First-principles data

At the transition-state theory on PBEsol with r²SCAN+rVV10's prefactor level, a single Mg adatom at a square-microfacet (A-type) step on the Al(111) surface (remark: the same calculation in r2SCAN+rVV10 missed its lab check on barriers; the prefactor is assumed, and may be tenfold off) shows a rate per path of descending the step by exchange (25 °C) of 2.1e+10 s⁻¹ and a rate per path of descending the step by exchange (100 °C) of 4.9e+10 s⁻¹.

At the LAK on r²SCAN geometries level, an O atom (bonded to 3 In and 1 Ga; 2.69 Å from the defect) at interstitial H (charge +1; as a hydroxyl; nearest metals Ga at 2.4 Å, In at 2.6 Å, In at 2.6 Å, In at 2.7 Å and In at 2.9 Å) in amorphous In-Ga mixed oxide with a molar In-to-Ga ratio of 1:1 (remark: such values missed their lab check; a learned potential made the glass) shows a quadrupole coupling C_Q of ¹⁷O of -3.25 MHz.

According to binary-encounter-Bethe (BEB) theory on G0W0 levels//ωB97X-D3(BJ), gaseous ZrF2Cl2 (name: dichlorodifluorozirconium) (remark: not checked against measurements) has a total electron-impact ionization cross section at 200 eV of 10.2 Å², a total electron-impact ionization cross section at 500 eV of 6.22 Å² and a total electron-impact ionization cross section at 1000 eV of 3.83 Å².

According to PBEsol on HSE06 geometries, interstitial W in zinc-blende GaAs (space group F-43m) (charge +3, spin 3/2, about Td symmetry, nucleus: As with 4 Ga at 2.37 to 2.47 Å, 5.06 Å from the atom with the most spin, mean of 4 alike) (remark: the isotropic part lacks core polarization; in a test radical the isotropic part was over 25% off the all-electron value) has an isotropic ⁷⁵As hyperfine coupling a of 8.12 MHz and an axial ⁷⁵As hyperfine coupling b (A∥ = a + 2b) of 2.86 MHz.

At the optB88-vdW//rev-vdW-DF2 level, SiH3SiH2SiH2 adsorbed on Ni-terminated δ-Ni2Si(100) (axes b < a < c) precovered with 2.9 PF3 per nm² (1.05 nm² cell) (remark: the same calculation in rev-vdW-DF2 missed its lab check on clean surfaces; the layer rearranges into a higher form than its reference, and a lower one may exist; an adsorbate has partly split) shows a formation energy (against SiH4(g) and H2(g)) of -2.59 eV and a change in adsorption energy from the clean surface (positive if weaker) of 0.70 eV.

At the HISS + transition-state theory with r²SCAN prefactors level, a-In-Ga-Zn-O (In:Ga:Zn = 5:1:6) containing an H_i defect (mean over sites) (remark: a learned potential made the glass; not checked against measurements; leaves out hops that are too fast for the theory, which lowers the mean) shows a log10 of the lowest-barrier hop's rate per second (charge +1, the proton moves to another O, at 400 °C) of 8.3.

At the r²SCAN + T-matrix level, Cr_C in cubic diamond (carbon) (charge -1, 1 unpaired electron) (remark: not checked against measurements; leaves out scattering by the defect's spin or reorientation; rough, as its electronic state depends on the k-points) shows a lowest resonant phonon-scattering frequency (sharp or broad, from the scattering phase shifts) of 7.6 THz.

According to rev-vdW-DF2, HCHO adsorbed on the Al/Cu-terminated (001) surface of η2-CuAl, indexed with b < c < a (remark: this method missed its lab check on binding energies) has a harmonic free energy of adsorption at 10 Pa (200 °C) of -0.90 eV, a harmonic free energy of adsorption at 10 Pa (300 °C) of -0.65 eV and a harmonic free energy of adsorption at 10 Pa (400 °C) of -0.40 eV.

According to r²SCAN+rVV10, the etch step (*O)2SiF2 + ClF3(g) → (*O)SiF3 + *OClF2 (ClF3 breaking the Si-O back bond; once the site has reacted with 1 HF) on amorphous SiO2 with 4.1 OH per nm² (at the Si that starts bonded to F at 1.57, F at 1.58, O at 1.60 and O at 1.61 Å, whose 1.61 Å bond breaks, 1.45 nm² cell) (remark: not checked against measurements; one patch of a glass that a learned potential made; one site of one small amorphous model; the surface is metastable, as it has a lower form) has an adsorption energy before reaction (negative if bound) of -0.74 eV, a reaction energy (from the separated reactants to the product) of -0.71 eV and a reaction energy (from the separated reactants to the product, at the best site found) of -1.18 eV.

According to PBEsol on rescaled r²SCAN geometries, an unsupported (100) film with a thickness of 0.8 nm, made of tetragonal copper dialuminide (space group I4/mcm) (8 atomic layers, both faces Al-terminated and cut 1.09 Å above the next Al layer, with 3.5 O atoms/nm² adsorbed in an ordered layer on the top face, 300 K, current along [010]) (remark: not checked against measurements; partly reconstructed from the ideal cut) has a ballistic conductance per width of 5.62 G₀/nm, a ballistic conductance per cross-sectional area of 0.543 ×10¹⁵ S/m², a ratio to the bulk's ballistic conductance per area of 0.569, a ratio to the bulk's conductivity (at the same constant relaxation time) of 0.449 and a ratio to the clean film's ballistic conductance (along the same crystal direction) of 0.714.

At the r²SCAN with a full core hole level, an O atom (neighbours Zn at 2.03 Å (which has 4 O), In at 2.10 Å (5 O), Zn at 2.17 Å (5 O), In at 2.17 Å (6 O); 3.36 Å from the defect) at an O vacancy (charge 0; the missing O was bonded to 2 In and 2 Zn; nearest metals Zn at 1.4 Å, In at 1.8 Å, Zn at 1.9 Å, In at 2.5 Å and In at 3.5 Å) in amorphous multicomponent oxide with In, Ga and Zn cations in a mole ratio of 2:1:3 (1 eV broadening, energy scale calibrated to ZnO's measured peak) (remark: such values missed their lab check; a learned potential made the glass) shows an onset of the O K-edge absorption (where the cross-section reaches 0.25 Mb) of 531.49 eV, a centroid of the O K-edge absorption (over 528 to 548 eV) of 538.41 eV, a peak energy of the O K-edge absorption (1st of 2 peaks) of 533.3 eV and a peak energy of the O K-edge absorption (2nd of 2 peaks) of 538.4 eV.

According to r2SCAN, Hf_Si–v_N in beta-trisilicon tetranitride (space group P63/m) (on the N site with 3 Si neighbours at a mean 1.73 Å, net spin 0 μB at charge -1 and 1 μB at charge -2, in a metastable form at charge -2) (remark: such barriers missed their lab check, and real ones can be far lower) has a classical capture barrier from the configuration-coordinate curves (electron capture at charge -1) of 0.00 eV and a Marcus capture barrier (electron capture at charge -1) of 0.00 eV.

According to HSE06 ΔSCF on r²SCAN geometries, Si on C's site next to Si on C's site in 4H-SiC (space group P63mc) (4H polytype, charge +2, on the C site with 4 Si at 1.88 to 1.90 Å, atom: Si with 3 C at 1.84 to 1.88 Å and 1 Si at 2.34 Å, bonded to the defect's own Si) (remark: such values missed their lab check; the frozen core may make Si's shifts 10 to 20% too large) has a core-level Si 2p binding-energy shift (relative to the same site in the perfect crystal) of 0.80 eV and a core-level Si 2p binding-energy shift (relative to the mean over Si's sites in the perfect crystal) of 0.78 eV.

According to r²SCAN+rVV10, cubic rocksalt (B1) GaN with magnesium and tin substituting 8.33% and 8.33% of the cations, respectively (stress-free, one quasi-random Ga40Mg4Sn4N48 cell) has an effective coordination number of N of 5.9 and a mean bond length of N of 2.123 Å.

According to ωB97M-V//ωB97X-D3(BJ), the gas-phase dissociative electron attachment e⁻ + Hf(NMe2)3(SMe) → Hf(NMe2)2(SMe)⁻ + NMe2 (remark: not checked against measurements) has a thermochemical threshold energy at 0 K of 3.93 eV.

At the r²SCAN+rVV10 with HSE06 band edges level, a vanadium atom occupying an As lattice site in alpha-diarsenic triselenide (on the 4e site with 3 Se neighbours at a mean 2.42 Å, with the pure elements as reservoirs) (remark: not checked against measurements) shows a formation energy with Fermi level in mid gap of -0.84 eV and a most stable charge with Fermi level in mid gap of 0.00 e.

At the r2SCAN level, Sc_Hf–v_O in ordered Hf0.5Zr0.5O2 (space group Pc) (polar orthorhombic phase, Hf and Zr in alternate (001) planes, charge +1, on the O site with 2 Hf at 2.04 to 2.13 Å and 1 Zr at 2.17 Å) (remark: such values missed their lab check) shows an initial-state O 1s binding-energy shift from the perfect crystal (one atom 3.1 Å from the defect's centre, the lower in value of 2 sorts there) of 0.14 eV, an initial-state O 1s binding-energy shift from the perfect crystal (one atom 3.1 Å from the defect's centre, the higher in value of 2 sorts there) of 0.26 eV, an initial-state O 1s binding-energy shift from the perfect crystal (one atom 3.2 Å from the defect's centre) of 0.19 eV, an initial-state O 1s binding-energy shift from the perfect crystal (one atom 3.3 Å from the defect's centre) of 0.52 eV, an initial-state O 1s binding-energy shift from the perfect crystal (one atom 3.4 Å from the defect's centre) of 0.22 eV and an initial-state O 1s binding-energy shift from the perfect crystal (one atom 3.5 Å from the defect's centre) of 0.15 eV.

According to rev-vdW-DF2, HCHO adsorbed on Ir(111) with a precoverage of 2.9 PF3 nm⁻² (1.03 nm² cell) has a net Bader charge on the adsorbate of -0.45 e, a work function change on adsorption of -0.17 eV and a highest harmonic wavenumber of the adsorbate of 2997 cm-1.

At the DD-PBE0 on HSE06 geometries level, Ga_Al–Ti_Al in wurtzite aluminium nitride (space group P63mc) (charge 0, spin 1/2, about C1 symmetry, nucleus: Al with 4 N at 1.88 to 1.90 Å, 3.0 Å from the atom with the most spin) (remark: the sign means little, as η is near 1) shows a quadrupole coupling eQVzz/h of ²⁷Al of -2.07 MHz.

According to RPBE//r²SCAN+rVV10, the etch step (*Ge)2(*GeH)GeH + H2O(g) + H2O(g) → (*Ge)2GeH(OH) + *GeH2 + H2O(g) (H2O breaking the Ge-Ge dimer bond, with a second H2O as the proton's relay) on hydrogen-passivated Ge(100)-2×1 surface with one hydrogen atom on each dimer atom (1.28 nm² cell) (remark: not checked against measurements) has a co-adsorption energy of both molecules before reaction (negative if bound) of 0.08 eV.

According to HISS, a Si vacancy near the interface of pseudomorphic Si0.5Ge0.5 on Si(001) (2.1 Å into the Si0.5Ge0.5 from interface 1, at a site bonded to 1 Ge + 3 Si) (remark: one site in one model; shallow levels aren't counted) has a stable charge with the Fermi level at the VBM of Si0.5Ge0.5 of 0.00 e and a stable charge with the Fermi level at the CBM of Si0.5Ge0.5 of -2 e.

At the rev-vdW-DF2 level, an ordered monolayer of the amine C12H27N (R-NH2 → RNH2*, R = dodecyl) on adsorbate-free θ-phase TaN(0001) with Ta as the top layer (3.84 molecules per nm², 2 per cell) shows a number of gauche bonds in the tails of 0 per cell, a mean number of bonds to the surface of 1 per molecule and a mean bond length from the molecule's N to the surface's Ta of 2.33 Å.

According to harmonic transition-state theory on rev-vdW-DF2, bond cleavage in CH3CH2I* to yield CH2CH2I* and H* on Rh(111) with an acetylacetonate adlayer of 1.9 ligands nm⁻² (1.57 nm² cell, acac: acetylacetonate) (remark: this method missed its lab check on clean surfaces' barriers) has a log10 of the forward rate constant in s⁻¹ (200 °C) of 3.9, a log10 of the forward rate constant in s⁻¹ (300 °C) of 5.3 and a log10 of the forward rate constant in s⁻¹ (400 °C) of 6.3.

At the rev-vdW-DF2 level, CHCCHCC(a) → CHCC(a) + CHC(a) at the Al-terminated NiAl(100) surface (remark: this method missed its lab check; the barrier may be too low, as DFT didn't follow the whole path) shows an activation barrier from the adsorbed reactant of 1.41 eV.

At the RPBE//rev-vdW-DF2 level, SiH2I2* → SiHI2* + H* on Ru/Si-terminated RuSi(110) (CsCl-type) with 7.2 Cl per nm² already adsorbed (0.97 nm² cell) (remark: the layer rearranges into a higher form than its reference, and a lower one may exist; an adsorbed state may be short-lived; the surface itself rearranges; the reactant is unbound in this method, so this means little) shows an activation barrier from the adsorbed reactant of 1.44 eV.

According to r²SCAN ΔSCF on r²SCAN+rVV10 geometries, an O atom (in O3Ru; bonded to Ru, and to Si and Co of the surface) of reacted RuO4 (split into O3Ru (on Co and Si) and O (on Co and Si)) on CoSi2(111) without adsorbates, its outer trilayer consisting of one Co plane between two Si planes (coverage 0.91 per nm²) (remark: its lab check passed, but had no case like this; other products may be lower) has a core-level O 1s binding energy (from the Fermi level, calibrated to one measured line) of 530.38 eV.

At the r²SCAN with HSE06 band edges level, Ag_Ti in rhombohedral lead zirconate titanate 50/50 (space group R3m) (remark: a charge may not be stable; such peaks were too low in GaN) shows an emission peak if radiative (electron capture at charge -2) of 1.14 eV.

According to r2SCAN, W replacing Au at the coherent twin interface with (111) twin plane in cubic gold (space group Fm-3m) (remark: not checked against measurements) has a segregation energy (on the site nearest the fault plane, negative if bound) of 0.084 eV and a segregation energy (on the lowest site near the fault, negative if bound) of 0.035 eV.

According to HSE06, Tc_Ti in rutile (titanium(IV) oxide) (charge +2, spin 1/2, about C2 symmetry, nucleus: O with 3 Ti at 1.87 to 2.00 Å, 4.6 Å from the atom with the most spin, mean of 4 alike) has an isotropic ¹⁷O hyperfine coupling a of -0.88 MHz, an axial ¹⁷O hyperfine coupling b (A∥ = a + 2b) of -0.41 MHz, a quadrupole coupling eQVzz/h of ¹⁷O of 1.70 MHz, a field-gradient asymmetry η of 0.86, a net spin on the atom (in its Voronoi cell) of 0.002 electrons and a net p spin on the atom (in its PAW sphere) of 0.001 electrons.

According to r²SCAN+rVV10, an N atom (in C12H30HfN3; bonded to 2 C and Hf; one of 3 alike) of reacted Hf(NEt2)4 (split into C12H30HfN3 (on O) and C4H10N (on Mo)) on p(2×1)-O/Mo(110) (0.5 ML, threefold hollow) (coverage 0.55 per nm²) (remark: other products may be lower) has a shortest bond length N-C of 1.45 Å, a longest bond length N-C of 1.46 Å, a bond length N-Hf of 2.04 Å and a height above the adsorbate-free surface's top heavy atom of 2.6 Å.

According to r2SCAN, an O atom (bonded to 3 Zn; to 4 Zn without the defect; 1.65 Å from the defect) at interstitial H (charge +1; as a hydroxyl; nearest metals Zn at 2.4 Å, Zn at 2.5 Å, Zn at 2.5 Å, Zn at 2.6 Å and Zn at 2.6 Å) in amorphous Ga-Zn mixed oxide with a molar Ga-to-Zn ratio of 1:5 (remark: not checked against measurements; a learned potential made the glass; without the cell's charged background, about 0.2 eV higher per unit of positive charge; with the core hole its sign may differ) has an initial-state O 1s binding-energy shift (relative to its element's mean in the defect-free film) of -0.15 eV and an initial-state O 1s binding-energy shift (relative to the same atom without the defect) of -0.22 eV.

At the ωB97M-V//r²SCAN+rVV10 level, the ligand transfer F* + Hacac → acac* + HF, which hands acac to a top Ga atom (originally bonded to 3 N and 3 F) on GaN(0001), with three F for every four top Ga atoms (1.40 nm² cell) (remark: not checked against measurements; the polar slab has an unscreened field) shows an energy of the most strongly bound state found (relative to the separated reactants) of -3.14 eV.